Simulation summary

[DFT (r2SCAN)] amorphous oxide with a metal composition of In:Ga:Zn = 1:3:6, O atom (bonded to 2 Ga and 2 Zn; 2.81 Å from the defect) at interstitial H (charge -1; as H on metal; nearest metals Ga at 1.6 Å, Zn at 1.9 Å, Zn at 2.6 Å, Ga at 2.7 Å and Ga at 3.1 Å) (remark: not checked against measurements; a learned potential made the glass; usually not the lowest form at this charge; without the cell's charged background, about 0.2 eV higher per unit of positive charge; with the core hole its sign may differ): initial-state O 1s binding-energy shift (relative to its element's mean in the defect-free film) = 0.34 eV, initial-state O 1s binding-energy shift (relative to the same atom without the defect) = -0.19 eV
[rev-vdW-DF2] BOH(a) → OH(a) + B(a) on the Mo(111) facet: B-O distance in the transition state (breaking bond) = 1.98 Å, magnitude of the transition state's imaginary frequency (rigid slab) = 276 cm-1, net Bader charge on the adsorbate in the transition state = -1.10 e, zero-point correction to the forward barrier = -0.06 eV
[optB86b-vdW on r2SCAN geometries] tungsten mononitride (WN) [#221], Co dopant on a W site (remark: not checked against measurements): solution energy (against bulk Co and bulk W) = 2.14 eV
[RPBE] Cu self-diffusion along the Σ11 (113)[1-10] symmetric tilt grain boundary in fcc Cu (remark: the same calculation in r2SCAN missed its lab check): activation energy including any defect formation (along [1-10]) = 1.08 eV, activation energy including any defect formation (along [33-2]) = 1.49 eV, activation energy in the easiest direction minus the bulk's = -0.61 eV
[DFT (r2SCAN)] amorphous oxide with a metal composition of In:Ga:Zn = 1:1:2, Ga atom (bonded to 4 O; 2.70 Å from the defect) at an O vacancy holding two H (charge 0; as two H on metals; the missing O was bonded to 1 In, 1 Ga and 2 Zn; nearest metals In at 1.9 Å, Zn at 2.4 Å, Zn at 2.4 Å, Ga at 2.7 Å and Zn at 3.4 Å) (remark: not checked against measurements; a learned potential made the glass; includes a lasting rearrangement of the glass; with the core hole its sign may differ): initial-state Ga 1s binding-energy shift (relative to its element's mean in the defect-free film) = 0.10 eV, initial-state Ga 1s binding-energy shift (relative to the same atom without the defect) = -0.27 eV
[r2SCAN-D4//ωB97X-D3(BJ)] appearance of Cl⁺ from gaseous CClBr under electron impact (co-products: CBr + 2 e⁻): thermochemical threshold energy at 0 K = 16.45 eV
[PBEsol on r2SCAN geometries] substitutional Au on the Ta site in amorphous Ta50N32O18, unweighted average over sites (remark: not checked against measurements; a learned potential made the glass; some hops differ from the host atom's; only 2 sites gave a value; sites were chosen for an easy hop of the host's atom): binding energy to a neighbouring Ta vacancy (positive if they attract) = -0.08 eV
[B2GP-PLYP-D3(BJ)//ωB97X-D3(BJ)] the gas-phase dissociative ionization e⁻ + PCl2(NHMe) → PCl2⁺ + NHMe + 2 e⁻ (remark: not checked against measurements): thermochemical threshold energy at 0 K = 11.88 eV
[LAK on r2SCAN geometries] Zn-site-doped InGaZnO4 (R3m, Al/(Al + Zn) = 6.25 at.%, N_Al = 7.7×10²⁰ cm⁻³), ordered uncharged dopants in a crystal with separate gallium and zinc layers, r2SCAN-optimized lattice of the undoped material, spin-orbit effects ignored (remark: the same calculation in HSE06 missed its lab check): optical effective mass along c (undoped host with as many electrons in rigid bands) = 0.400 m_e, optical effective mass perpendicular to c (undoped host with as many electrons in rigid bands) = 0.391 m_e
[LAK with a full core hole on r2SCAN geometries] a-InGaO (In:Ga = 3:1), O atom (neighbours In at 1.99 Å (which has 5 O), In at 2.06 Å (5 O), In at 2.17 Å (6 O)), defect-free quenched configuration #4, spectral broadening 1 eV, measured ZnO peak used as the energy calibration standard (remark: not checked against measurements; a learned potential made the glass): peak cross-section of the O K-edge absorption (1st of 2 peaks) = 0.85 Mb, peak cross-section of the O K-edge absorption (2nd of 2 peaks) = 0.84 Mb
[RPBE//r2SCAN+rVV10] initially bare W(110), after adsorbing 7.1 Cl per nm², 0.85 nm² cell (remark: r2SCAN+rVV10 missed its lab check on level shifts): work function = 4.24 eV, change in work function from the unmodified surface = -0.41 eV
[LAK + defect scattering theory] AlCu [#12], off-center substitutional Cl at the Cu site, Cu site with multiplicity 2 and Wyckoff letter a, axes chosen so that β = 125° (remark: not checked against measurements): residual resistivity in the dilute limit (averaged over directions) = 18.4 μΩ cm per at.%
[ωB97X-D3(BJ)] intermediate of the gas-phase oxidative addition Ru(cymene) + H2 → RuH2(cymene), triplet, with both the old and the new bonds; cymene: p-cymene: H-H distance (bond that the reaction breaks) = 0.89 Å, H-H Mayer bond order (bond that the reaction breaks) = 0.60, Ru-H distance (shorter bond that the reaction forms) = 1.74 Å, Ru-H Mayer bond order (shorter bond that the reaction forms) = 0.38, Ru-H distance (longer bond that the reaction forms) = 1.75 Å, Ru-H Mayer bond order (longer bond that the reaction forms) = 0.42
[optB88-vdW//rev-vdW-DF2] MoNI(ad) → MoI(ad) + N(ad) on β-Mo2N(001) (Mo/N-terminated) (remark: the same calculation in rev-vdW-DF2 missed its lab check; the barrier may be far too high, as the path may not begin at the reactant's lowest pose): activation barrier from the adsorbed reactant = 1.22 eV
[r2SCAN+rVV10] one H2O molecule on free-standing monolayer h-BN with a triangular nine-atom hole (six B and three N) whose 9 rim atoms each carry one H, translocation transition state (remark: the top lies outside the opening, and another way may avoid it): distance of its centre of mass from the sheet's mid-plane = 2.11 Å, lateral distance of its centre of mass from the defect's centre = 0.55 Å, angle between the line from the molecule's O to the mean of its H and the normal that points away from the sheet = 31 degrees, Bader charge of the molecule = 0.01 e, shortest distance from the molecule's O to the sheet's H = 2.10 Å, longest O-H bond length in the molecule = 0.966 Å
[DFT (r2SCAN)] wurtzite Al0.67Sc0.33N with La on 4.17% of the cation sites, stress-free, one quasi-random Al30Sc16La2N48 cell (remark: the same calculation in r2SCAN+rVV10 missed its lab check): electromechanical coupling kt² = 17.5 %
[r2SCAN+rVV10] hydroxylated monoclinic ZrO2(-111), with 4.5 bridging OH per nm², reaction [C6H6N]* + Ru(tmm)(CO)3 → [C6H6N]Ru(tmm)(CO)2* + CO (Ru(tmm)(CO)3 = tricarbonyl(trimethylenemethane)ruthenium) at a full inhibitor layer of aniline (bound by aniline + OH* → C6H6N* + H2O; 2.3 per nm²), less one molecule per cell,, 1.33 nm² cell (remark: an unconfirmed saddle): Bader charge of the reacting N atom at the transition state = -1.28 e, Bader charge of the reacting Ru atom at the transition state = 0.84 e, Bader charge of the reacting C atom at the transition state = 1.05 e
[harmonic transition-state theory on rev-vdW-DF2] the reaction IrCl(CO)3* + Si(CH3)3* → Ir(CO)3* + SiCl(CH3)3* on Ir(111) (remark: this method missed its lab check on barriers): log10 of the forward rate constant in s⁻¹ (200 °C, per site at unit coverages) = -1.0, log10 of the forward rate constant in s⁻¹ (300 °C, per site at unit coverages) = 1.4, log10 of the forward rate constant in s⁻¹ (400 °C, per site at unit coverages) = 3.1, log10 of the backward rate constant in s⁻¹ (300 °C, per site at unit coverages) = 4.7
[rev-vdW-DF2//r2SCAN+rVV10] Cl-adsorbed AlN(10-10) (θ = 4.3 Cl/nm², initially adsorbate-free surface), periodic surface cell, 0.93 nm² in area (remark: a rebuilt layer, which a real surface needn't reach): shift of the vacuum level from the unmodified surface (against the potential deep in the slab) = 1.54 eV
[r2SCAN-D4//ωB97X-D3(BJ)] gas-phase dissociation SnMe3(SiCl3) → SnMe3 + SiCl3 (remark: not checked against measurements): bond dissociation energy at 0 K = 2.77 eV
[DFT-LDA] wurtzite Al0.75Sc0.25N co-doped with Zn (8.33% of cation sites) and Zr (8.33% of cation sites), cell and ions relaxed to zero stress, single Al28Sc12Zr4Zn4N48 SQS cell: longitudinal sound speed along c at open circuit = 7.98 km/s
[ωB97M-V//ωB97X-D3(BJ)] gaseous GaCl3(thf), name: trichloro(tetrahydrofuran)gallium: change in the cation's energy on relaxing from the neutral's geometry = -0.93 eV
[scalar-relativistic r2SCAN] free pair of neutral boron and rubidium atoms, lowest-energy electronic solution found, interaction potential in units of the bare nucleus–nucleus Coulomb energy (remark: not checked against measurements): screening function (0.4 Å apart) = 0.122, screening function (0.45 Å apart) = 0.0995, screening function (0.5 Å apart) = 0.0824, screening function (0.6 Å apart) = 0.0587, screening function (0.7 Å apart) = 0.0434, screening function (0.8 Å apart) = 0.0322
[B2GP-PLYP-D3(BJ)//ωB97X-D3(BJ)] PF3⁻ formation from RuH(PF3)4 by gas-phase DEA with loss of neutral RuH(PF3)3 (remark: not checked against measurements): thermochemical threshold energy at 0 K = 2.36 eV